First-principles data

Ga3AsTe2 (#193) by r2SCAN meta-GGA → density 4.66 g/cm³, energy above competing phases 168 meV/atom, cohesive energy 2.93 eV/atom, states at Fermi level 0.13 per eV per atom
beta-MoB by r²SCAN+rVV10 → density 8.65 g/cm³, energy above competing phases 12 meV/atom, cohesive energy 6.68 eV/atom, states at Fermi level 0.42 per eV per atom [expt.: density = 8.4 g/cm³ (β)]
KIrP (#129) by r²SCAN+rVV10 → density 5.44 g/cm³, cohesive energy 4.62 eV/atom, states at Fermi level 0.468 per eV per atom
Rh3Si2Te4 (P21/c) by r2SCAN meta-GGA → density 7.95 g/cm³, energy above competing phases 37 meV/atom, cohesive energy 4.36 eV/atom, states at Fermi level 0.48 per eV per atom